Calculated properties

| Formula | Space group | Theory | Result |
|---|---|---|---|
| Tm₃Ir₄Ge₁₃ | #223 | r²SCAN | DOS at E_F with SOC 0.32 per eV per atom |
| BaAl2 | C2/m | r²SCAN | CIE L* 75; colour parameter a* -2; b* value -4; C*_ab 5 |
| TlGaSnSe3 | Cmcm | r²SCAN+rVV10 | CIE L* 69; colour parameter a* -2; b* value 0.00; C*_ab 2 |
| Mg₂RhGe₂ | #12 | r²SCAN | N_4d(E_F) of Rh in states/(eV·Rh atom) 0.33; N_4s(E_F) of Ge in states/(eV·Ge atom) 0.027; N_4p(E_F) of Ge in states/(eV·Ge atom) 0.35 |
| Na₂CdSi₂S₆ | #9 | r²SCAN | distance between the nearest silicon and sulfur atoms 2.07 Å; distance between the nearest cadmium and sulfur atoms 2.53 Å; distance between the nearest sodium and sulfur atoms 2.81 Å |
| Ti2FeIr2CuIn2 | P-4m2 | r²SCAN | average Bader volume per Ti atom 9.9 Å³; average Bader volume per Fe atom 13.6 Å³; average Bader volume per Ir atom 22.6 Å³; average Bader volume per Cu atom 13.6 Å³; average Bader volume per In atom 15.4 Å³ |
| Ag₂AuGeS₄ | #121 | r²SCAN | DOS at E_F with SOC 0.82 per eV per atom |
| GdMg₂Cu₉ | #194 | r²SCAN | V/N 14.3 Å³/atom |
| CaPtAg | Cmcm | r²SCAN | real part of the dielectric constant at a wavelength of 633 nm -4.1; imaginary part of the relative permittivity at 633 nm 15 |
| CaScAu₂Si₂ | #187 | r²SCAN | CIE L* 73; colour parameter a* -2; b* value -3; C*_ab 3 |
| Y₄CoIn₃ | #123 | r²SCAN | bulk modulus 65 GPa |
| ordered Hg₀.₅Cd₀.₅Po | #160 | r²SCAN+rVV10 | ε″ (interband, 0.5 eV) 5.6; ε″ (interband, 0.75 eV) 5.6; ε″ (interband, 1 eV) 6.4; ε″ (interband, 1.25 eV) 6.9; ε″ (interband, 1.5 eV) 8.7; ε″ (interband, 2 eV) 12 |
| SrRhPtSn₂ | #129 | r²SCAN | CIE L* 82; colour parameter a* 3; b* value 10; C*_ab 11 |
| Ba₅Mg₄Zn₄ | #87 | r²SCAN | distance between the nearest magnesium and zinc atoms 2.82 Å; distance between the nearest barium and zinc atoms 3.38 Å |
| K3H2I3 | C2/m | r²SCAN+rVV10 | ΔE(VB1–VB2) 0.00 eV |
| Y4Fe4Ga | C2/m | r²SCAN | theoretical band gap 0.00 eV |
| ThPd₅Cu₂ | #139 | r²SCAN | DOS at E_F 0.22 per eV per atom |
| Ba2CoRhGa6 | R-3m | r²SCAN | distance between the nearest cobalt and gallium atoms 2.35 Å; distance between the nearest rhodium and gallium atoms 2.52 Å; distance between the nearest barium and gallium atoms 3.44 Å |
| Cs2NbBr4F2 | C2/m | r²SCAN+rVV10 shifted to the HSE06 gap | theoretical onset energy in excess of the band gap E_g 0.50 eV; lowest photon energy with direct absorption coefficient α_dir ≥ 10 μm⁻¹ 3.15 eV; direct contribution to the absorption coefficient at 589 nm 0.00 per μm; ideal solar cell efficiency η (thickness L = 0.5 μm, direct absorption) 1.4 % |
| Tl2VF4 | I4/mmm | r²SCAN+U | conduction-band effective mass 0.53 m_e |
| C₁₆H₁₈Br₂N₂Zn | #11 | r²SCAN+rVV10 | electron effective mass m_n* (density of states) 4.7 m_e; effective density of states in the conduction band at room temperature 2.5e+20 cm⁻³; splitting between the lowest and second-lowest conduction bands 0.15 eV; hole effective mass 1.3 m_e; m*_DOS,h 4.6 m_e; effective DOS N_v (T = 300 K) 2.5e+20 cm⁻³ |
| Sc₂ZnSi₂ | #127 | r²SCAN | plasma frequency ω_p 2.85 eV; root mean square (RMS) electron velocity on the Fermi surface 4.75 ×10⁵ m/s; product of resistivity and mean free path 31.6 ×10⁻¹⁶ Ω m²; minimum plasma energy ħω_p 2.24 eV; largest intraband plasma frequency 3.11 eV; ρλ along the most favorable axis 28.6 ×10⁻¹⁶ Ω m² |
| AgCuF₃ | #12 | r²SCAN+U | main component V_zz of the EFG tensor at Ag 9.09 ×10²¹ V/m²; η of the EFG at Ag 0.50; main component V_zz of the EFG tensor at Cu -21.6 ×10²¹ V/m²; η of the EFG at Cu 0.53; magnitude of the Cu quadrupole coupling constant 115 MHz; highest-frequency Cu NQR line 60.1 MHz |
| Cd3AsI2Cl | Pm | r²SCAN+rVV10 | hole effective mass along the b axis 0.16 m_e; hole band mass in a direction inclined at 11° to [001] 2.1 m_e; hole effective mass m_h* at 11° from the (100) normal 3.6 m_e |